Calculated properties

tetragonal K2MnCl4Br2 [I4/mmm], under uniaxial strain of -1.2% in the [001] direction; DFT-PBEsol; volume per atom 26.0 Å^3/atom
tetragonal SiGeO4 [I-4], +3.6% shear, axes [100] and [001]; hybrid DFT (HSE06); average nearest-neighbour interatomic distance 1.636 Å; shortest Ge–X distance (X in the first shell) 1.728 Å; first-shell Ge bond distance (max.) 1.730 Å
orthorhombic Cs4Ca4AsPSb2 [Aem2], at a pressure of 4.5 GPa; DFT (r2SCAN); mh* (harmonic average over directions) 1.556 m_0
trigonal Ta3CrAl2C2 [P3m1], +1% biaxial strain parallel to (0001); SevenNet-l3i5 (machine-learned potential); volume per atom 13.9 Å^3/atom
cubic Cd3GeTe4 [Pm-3m]; hybrid DFT (HSE06); calculated bandgap energy 0.00 eV
tetragonal Ni5SnP [P4/mmm]; HSE12s+SOC; volume per atom 11.9 Å^3/atom
tetragonal ZrTe3 (zirconium tritelluride) [P4/mmm]; DFT (LDA) (remark: doubtful); electronic density of states near the Fermi level (within about 0.2 eV) 0.918 states/eV per atom; mean Fermi speed 4.474 10⁵ m/s
Ir2Co3PtAl2 [Pmmm], +1% biaxial strain in the (001) plane; DFT-PBEsol; electronic density of states near the Fermi level (within about 0.2 eV) 1.210 states/eV per atom; spin polarisation in the vicinity of the Fermi level -28.17 %; largest single-site spin moment (m_max) 1.591 μB; energy relative to the unstrained structure 1.850 meV atom⁻¹; average in-plane stress (tensile positive) 2.247 GPa